Calculated properties

| Compound | Space group | System | Theory | Remark | Result |
|---|---|---|---|---|---|
| Sn2SSe2Te | Imm2 | - | N12 | doubtful: it includes the strain energy of another functional's geometry | formation energy from the elements -0.26 eV per atom |
| Sr2Pd | I4/mcm | (101) surface, 10.1 Å film | LDA | - | density of electronic states g(E) within roughly 0.2 eV on either side of the Fermi level 0.542 states/eV per atom |
| Sr2Au3Ga4Bi | C222 | - | r2SCAN+SOC | - | density of electronic states g(E) within roughly 0.4 eV on either side of the Fermi level 0.359 states/eV per atom |
| SrMn2Si2 | Fmmm | - | AM05 | - | density of electronic states g(E) within roughly 0.4 eV on either side of the Fermi level 0.665 states/eV per atom; spin polarization near E_F -31.44 %; maximum spin magnetic moment on a single atom 1.895 μ_B |
| AgZn2InS4 | I-42m | Sb at the Zn position (Sb_Zn), site fraction 1/10 | r2SCAN | - | total spin moment per cell 1 μ_B; maximum spin magnetic moment on a single atom 0.319 μ_B |
| Hf2PdAg3 | P4mm | Pt substituting for Pd, 1 in 4 | GAM | doubtful: it includes the strain energy of another functional's geometry | ΔE_sub -0.56 eV |
| Li2InGaS4 | I-4 | - | SevenNet-0 (machine-learned potential) | - | formation energy from the elements -0.98 eV per atom |
| CrPd6Sn | P4/mmm | - | mBEEF | - | density of electronic states g(E) within roughly 0.4 eV on either side of the Fermi level 0.898 states/eV per atom; spin polarization near E_F 37.18 %; maximum spin magnetic moment on a single atom 3.513 μ_B |
| InNiO3 | R3c | (11-20) surface, 5.2 Å thick film | r2SCAN | - | computed band gap E_g 0.54 eV |
| LaTi2O6 | I-42m | - | LDA+U | - | average volume per atom 12.6 Å^3/atom |
| FeCo4Ni8 | C2/m | - | EAM (force field) | - | shear modulus (VRH average) 73.27 GPa; Hill Young's modulus E_H 192.7 GPa; Hill-averaged Poisson ratio 0.315; longitudinal wave velocity of the polycrystalline aggregate 5.548 km/s; v_t (polycrystal) 2.883 km/s; Debye temperature Θ_D from the average sound velocity 431.5 K |
| Fr2Ag4Cu2Te3S | Cm | - | PET-MAD-S 1.6 (machine-learned potential) | doubtful: it relaxed to a cell whose proportions differ from the given one's by over 8% | shear modulus (VRH average) 4.10 GPa; Hill Young's modulus E_H 11.15 GPa; highest Γ-point phonon frequency of the simulation cell 358.0 1/cm; Hill-averaged Poisson ratio 0.359; longitudinal wave velocity of the polycrystalline aggregate 1.856 km/s; v_t (polycrystal) 0.869 km/s |
| Ti5GaSb2 | I4/mcm | - | PET-OMat-S (machine-learned potential) | - | lowest q = 0 optical phonon frequency ν_opt (minus sign if imaginary) 78.88 1/cm |
| Pt2BiSe3 | R-3m | - | r2SCAN+D3(BJ) | - | density of electronic states g(E) within roughly 0.4 eV on either side of the Fermi level 0.427 states/eV per atom |
| ScZrGa4 | F-43m | Ti at the Zr position (Ti_Zr), site fraction 1/4 | LDA | - | density of electronic states g(E) within roughly 0.4 eV on either side of the Fermi level 0.440 states/eV per atom |
| RbNa2ReO4 | I-4 | - | LDA | doubtful | electron effective mass 3.60 m_e |
| calcium molybdenum oxide | I41/amd | (1 1 0) surface, 7.8 Å thick film | MS1 | - | conduction band minimum below the vacuum level 3.62 eV |
| Na5HCl2F2 | C2/m | - | r2SCAN | doubtful: the cell and its end members may not have kept one structure | energy of mixing ΔE_mix (reference states: Na5HF4 and Na5HCl4, both in space group C2/m) 57.53 meV per atom |
| BaLaNiRuO6 | I-4 | (1 0 0) surface, 8.3 Å thick film | HSE06 | - | valence band maximum below the vacuum level 6.24 eV |
| KCl2 | C2/m | - | HSE06 | - | length of lattice vector a 20.59 angstrom; b lattice parameter 4.398 angstrom; unit cell dimension c 4.480 angstrom; density 1.806 g/cc; mean distance to the closest neighbouring atom 2.697 angstrom; angle between the a and c axes of the conventional cell 94.34 degrees |
| Mg5GaSn | P4/mmm | Zn at the Ga position (Zn_Ga), site fraction 1/8 | vdW-DF2 | doubtful: it includes the strain energy of another functional's geometry | ΔE_sub 0.04 eV |
| MoRh4Pt4 | I4/mmm | (1 0 0) surface, 12.2 Å thick film | HSE06 | - | computed band gap E_g 0.00 eV |
| HfZr3NbN5 | I4mm | - | PBEsol | - | bulk modulus B_0 282 GPa |
| Sr3TaAl2O9 | P-3m1 | Zn at the Al position (Zn_Al), site fraction 1/6 | r2SCAN+rVV10 | - | ΔE_sub 6.82 eV |
| K2AgCuF6 | I4/mmm | neutral Cu interstitial, 30-atom cell | r2SCAN | - | density of electronic states g(E) within roughly 0.4 eV on either side of the Fermi level 0.354 states/eV per atom |
| Zr6Fe7 | R-3m | - | PBEsol | - | length of lattice vector a 4.938 angstrom; unit cell dimension c 27.93 angstrom; density 7.926 g/cc; mean distance to the closest neighbouring atom 2.616 angstrom; shortest interatomic contact 2.457 angstrom |
| Rh2AgSi | P4/mmm | - | r2SCAN+SOC | doubtful: it includes the strain energy of another functional's geometry | formation energy from the elements -0.48 eV per atom |
| Ba2AuP | R3m | (11-20) surface, 6.8 Å thick film | HISS+SOC | - | computed band gap E_g 1.14 eV |
| InNiSb | F-43m | - | r2SCAN | - | density of electronic states g(E) within roughly 0.2 eV on either side of the Fermi level 0.338 states/eV per atom; Fermi velocity averaged over the Fermi surface 7.575 10⁵ m/s |
| La2CoSi | R3m | (11-20) surface, 4.0 Å thick film | HSE06 | - | computed band gap E_g 0.00 eV |
| Mg2MnI6 | P-31m | - | r2SCAN | - | total magnetic moment per atom 0.56 μB/atom |
| Sc3Zn4Al2 | C2/m | - | PBEsol | - | density of electronic states g(E) within roughly 0.2 eV on either side of the Fermi level 0.690 states/eV per atom |